Calculated properties

Within DFT (PBE), monoclinic W<sub>4</sub>NbTaTi<sub>2</sub> (P2/m) (ε = +1.5% along [100], all other strain components zero) is found to have a density of states within about 0.2 eV of the Fermi level of 1.138 states/eV per atom. orthorhombic SnZnTa<sub>2</sub> (Pmmm) (+1.6% (001) biaxial strain, out-of-plane dimension fixed) was studied in DFT (PBE), where its mean distance to the nearest neighbour equals 2.836 Å, its shortest distance from Ta to its first shell of neighbours equals 2.789 Å and its longest distance from Ta to its first shell of neighbours equals 3.040 Å.